Computed values

RS-DDH run on BaBi2O4 (C2/m) finished: theoretical lowest direct band-gap energy E_dir = 4.245 eV
vdW-DF3-opt2 run on Zn3MoN4 (Pmn21), -1% biaxial strain in the (001) plane finished: theoretical lowest direct band-gap energy E_dir = 2.403 eV
evGW@r²SCAN run on InGa2AlSb4 (P-42m), +2% biaxial strain in the (001) plane finished: theoretical lowest direct band-gap energy E_dir = 0.610 eV
DD-RSH-CAM run on ScSeCl (Pmmn) finished: theoretical lowest direct band-gap energy E_dir = 3.049 eV